Computed values

- AlAs, Sb(Al) defect, neutral, 1e20 defects/cm³: HSE06 (partly with r2SCAN force constants) + T-matrix and Boltzmann transport (remark: the same calculation in r2SCAN missed its lab check; from a small supercell, whose images affect the defect strongly; the force constants are rough) lattice thermal conductivity at 200 K 28.0 W/(m K), lattice thermal conductivity at 400 K 19.0 W/(m K), lattice thermal conductivity at 600 K 14.7 W/(m K)
- α-Al2O3 (R-3c), Hf on Al's site, charge +1, no free-carrier scattering, 1e20 defects/cm³, averaged over directions: HSE06 (partly with r2SCAN force constants) + T-matrix and Boltzmann transport (remark: the same calculation in r2SCAN missed its lab check on dopants that give free carriers; the defect's scattering is probably a little low; may not be converged in the phonon mesh) lattice thermal conductivity at 200 K 38.4 W/(m K), lattice thermal conductivity at 400 K 19.3 W/(m K), lattice thermal conductivity at 600 K 13.5 W/(m K)
- wurtzite BeO, P(Be) defect, charge +3, no free-carrier scattering, 1e20 defects/cm³, averaged over directions: r2SCAN + T-matrix and Boltzmann transport (remark: this method missed its lab check on dopants that give free carriers; the defect's scattering is probably a little low) lattice thermal conductivity at 200 K 223 W/(m K), lattice thermal conductivity at 400 K 114 W/(m K), lattice thermal conductivity at 600 K 83.0 W/(m K)
- 4H-SiC, Mnᵢ defect, 4H polytype, charge +1, no free-carrier scattering, 1e20 defects/cm³, averaged over directions: HSE06 (partly with r2SCAN force constants) + T-matrix and Boltzmann transport (remark: the same calculation in r2SCAN missed its lab check on dopants that give free carriers; the defect's scattering is probably a little low) lattice thermal conductivity at 200 K 391 W/(m K), lattice thermal conductivity at 400 K 171 W/(m K), lattice thermal conductivity at 600 K 115 W/(m K)
- c-BN, Oᵢ defect, charge -2, no free-carrier scattering, 1e20 defects/cm³: PBEsol (partly with r2SCAN force constants) + T-matrix and Boltzmann transport (remark: the same calculation in r2SCAN missed its lab check on dopants that give free carriers; the defect's scattering is probably a little low) lattice thermal conductivity at 200 K 589 W/(m K), lattice thermal conductivity at 400 K 243 W/(m K), lattice thermal conductivity at 600 K 196 W/(m K)
- GaAs, Sb(Ga) defect, neutral, 1e20 defects/cm³: HSE06 (partly with r2SCAN force constants) + T-matrix and Boltzmann transport (remark: the same calculation in r2SCAN missed its lab check; rough, as its electronic state depends on the k-points; the force constants are rough) lattice thermal conductivity at 200 K 21.2 W/(m K), lattice thermal conductivity at 400 K 13.5 W/(m K), lattice thermal conductivity at 600 K 9.90 W/(m K)
- GaN, F(N) defect, charge +2, no free-carrier scattering, 1e20 defects/cm³, averaged over directions: r2SCAN + T-matrix and Boltzmann transport (remark: this method missed its lab check on dopants that give free carriers; the defect's scattering is probably a little low) lattice thermal conductivity at 200 K 180 W/(m K), lattice thermal conductivity at 400 K 89.8 W/(m K), lattice thermal conductivity at 600 K 63.2 W/(m K)
- ZnO, Se(O) defect, neutral, 1e20 defects/cm³, averaged over directions: HSE06 (partly with r2SCAN force constants) + T-matrix and Boltzmann transport (remark: the same calculation in r2SCAN missed its lab check) lattice thermal conductivity at 200 K 52.2 W/(m K), lattice thermal conductivity at 400 K 26.1 W/(m K), lattice thermal conductivity at 600 K 17.2 W/(m K)
- β-Ga₂O₃ (C2/m), Hᵢ defect, charge +1, no free-carrier scattering, 1e20 defects/cm³, averaged over directions: PBEsol (partly with r2SCAN force constants) + T-matrix and Boltzmann transport (remark: the same calculation in r2SCAN missed its lab check on dopants that give free carriers; the defect's scattering is probably a little low; rough, as an atom is too loosely held to be harmonic) lattice thermal conductivity at 200 K 23.3 W/(m K), lattice thermal conductivity at 400 K 11.0 W/(m K), lattice thermal conductivity at 600 K 7.32 W/(m K)
- GaInZnO₄ (R3m), Be(Zn) defect, ordered model, neutral, 1e20 defects/cm³, averaged over directions: HSE06 (partly with r2SCAN force constants) + T-matrix and Boltzmann transport (remark: the same calculation in r2SCAN missed its lab check; the real, disordered material conducts heat much less well) lattice thermal conductivity at 200 K 38.5 W/(m K), lattice thermal conductivity at 400 K 16.5 W/(m K), lattice thermal conductivity at 600 K 10.5 W/(m K)
- diamond (C), Naᵢ defect, charge +1, no free-carrier scattering, 1e20 defects/cm³: PBEsol (partly with r2SCAN force constants) + T-matrix and Boltzmann transport (remark: the same calculation in r2SCAN missed its lab check on dopants that give free carriers; from a small supercell, whose images affect the defect strongly) lattice thermal conductivity at 200 K 1250 W/(m K), lattice thermal conductivity at 400 K 435 W/(m K), lattice thermal conductivity at 600 K 344 W/(m K)
- zinc-blende InP (F-43m), Sc on In's site, neutral, 1e20 defects/cm³: r2SCAN + T-matrix and Boltzmann transport (remark: this method missed its lab check) lattice thermal conductivity at 200 K 38.1 W/(m K), lattice thermal conductivity at 400 K 22.2 W/(m K), lattice thermal conductivity at 600 K 15.4 W/(m K)
- zinc blende BP, N(P) defect, neutral, 1e20 defects/cm³: HSE06 (partly with r2SCAN force constants) + T-matrix and Boltzmann transport (remark: the same calculation in r2SCAN missed its lab check) lattice thermal conductivity at 200 K 692 W/(m K), lattice thermal conductivity at 400 K 283 W/(m K), lattice thermal conductivity at 600 K 182 W/(m K)
- beta-Si₃N₄ (P6₃/m), nitrogen monovacancy (V_N), 2c (on the threefold axis) N site, charge +1, no free-carrier scattering, 1e20 defects/cm³, averaged over directions: r2SCAN + T-matrix and Boltzmann transport (remark: this method missed its lab check on dopants that give free carriers; the defect's scattering is probably a little low; this method makes the pure crystal's conductivity far too high; a lower structure may have been missed; this charge state may not be the stable one) lattice thermal conductivity at 200 K 155 W/(m K), lattice thermal conductivity at 400 K 80.5 W/(m K), lattice thermal conductivity at 600 K 55.6 W/(m K)
- zinc blende GeSi (F4̄3m), Feᵢ defect, ordered model, neutral, 2 unpaired electrons, 1e20 defects/cm³: r2SCAN + T-matrix and Boltzmann transport (remark: this method missed its lab check; leaves out scattering by the defect's spin or reorientation; the real, disordered material conducts heat much less well) lattice thermal conductivity at 200 K 103 W/(m K), lattice thermal conductivity at 400 K 58.5 W/(m K), lattice thermal conductivity at 600 K 42.2 W/(m K)
- InN, Ge(In) defect, charge +1, no free-carrier scattering, 1e20 defects/cm³, averaged over directions: r2SCAN + T-matrix and Boltzmann transport (remark: this method missed its lab check on dopants that give free carriers; the defect's scattering is probably a little low) lattice thermal conductivity at 200 K 104 W/(m K), lattice thermal conductivity at 400 K 52.2 W/(m K), lattice thermal conductivity at 600 K 35.1 W/(m K)
- AlSb, Te(Sb) defect, charge +1, no free-carrier scattering, 1e20 defects/cm³: PBEsol (partly with r2SCAN force constants) + T-matrix and Boltzmann transport (remark: the same calculation in r2SCAN missed its lab check on dopants that give free carriers; the defect's scattering is probably a little low) lattice thermal conductivity at 200 K 60.6 W/(m K), lattice thermal conductivity at 400 K 26.5 W/(m K), lattice thermal conductivity at 600 K 16.1 W/(m K)
- cubic BAs, C(B) defect, neutral, 1 unpaired electron, 1e20 defects/cm³: HSE06 (partly with r2SCAN force constants) + T-matrix and Boltzmann transport (remark: the same calculation in r2SCAN missed its lab check; leaves out scattering by the defect's spin or reorientation; rough, as its electronic state depends on the k-points; the force constants are rough) lattice thermal conductivity at 200 K 339 W/(m K), lattice thermal conductivity at 400 K 217 W/(m K), lattice thermal conductivity at 600 K 171 W/(m K)
- bixbyite In2O3 (Ia-3), vacancy on O's site, charge +2, no free-carrier scattering, 1e20 defects/cm³: HSE06 (partly with r2SCAN force constants) + T-matrix and Boltzmann transport (remark: the same calculation in r2SCAN missed its lab check on dopants that give free carriers; the defect's scattering is probably a little low; the change in the bonds probably reaches beyond the atoms calculated; a lower structure may have been missed; this charge state may not be the stable one) lattice thermal conductivity at 200 K 17.6 W/(m K), lattice thermal conductivity at 400 K 8.38 W/(m K), lattice thermal conductivity at 600 K 5.80 W/(m K)
- GaSb, Zn(Ga) defect, charge -1, no free-carrier scattering, 1e20 defects/cm³: r2SCAN + T-matrix and Boltzmann transport (remark: this method missed its lab check on dopants that give free carriers; the defect's scattering is probably a little low) lattice thermal conductivity at 200 K 51.4 W/(m K), lattice thermal conductivity at 400 K 23.8 W/(m K), lattice thermal conductivity at 600 K 14.7 W/(m K)
- wurtzite AlN (P63mc), averaged over directions: PBEsol (partly with r2SCAN force constants) + Boltzmann transport (3- and 4-phonon and isotope scattering) (remark: only informally compared with measurements) lattice thermal conductivity at 200 K 658 W/(m K), lattice thermal conductivity at 300 K 313 W/(m K), lattice thermal conductivity at 400 K 203 W/(m K), lattice thermal conductivity at 600 K 119 W/(m K); vs lab value: thermal conductivity 285 W/(m K) (hexagonal)
- GaP, C(Ga) defect, charge -1, C relaxed off the site, no free-carrier scattering, 1e20 defects/cm³: PBEsol (partly with r2SCAN force constants) + T-matrix and Boltzmann transport (remark: the same calculation in r2SCAN missed its lab check on dopants that give free carriers; the defect's scattering is probably a little low; from a small supercell, whose images affect the defect strongly) lattice thermal conductivity at 200 K 50.3 W/(m K), lattice thermal conductivity at 400 K 28.6 W/(m K), lattice thermal conductivity at 600 K 20.6 W/(m K)
- zinc blende AlP (F4̄3m), O(P) defect, charge +1, O relaxed off the site, no free-carrier scattering, 1e20 defects/cm³: HSE06 (partly with r2SCAN force constants) + T-matrix and Boltzmann transport (remark: the same calculation in r2SCAN missed its lab check on dopants that give free carriers; the defect's scattering is probably a little low) lattice thermal conductivity at 200 K 71.2 W/(m K), lattice thermal conductivity at 400 K 39.8 W/(m K), lattice thermal conductivity at 600 K 28.6 W/(m K)